Computed values

orthorhombic Ti3VSi4 [Pmmm, no. 47]; MACE-MPA-0 (machine-learned potential); bulk modulus B: 138 GPa
CdHgSe2 [P-4m2]; Stillinger-Weber (force field); bulk modulus B: 53 GPa
WGe2 [P6222]; r²SCAN; bulk modulus B: 188 GPa
orthorhombic FeCoPd2 [Cmmm, no. 65]; PET-OMat-S (machine-learned potential); bulk modulus B: 131 GPa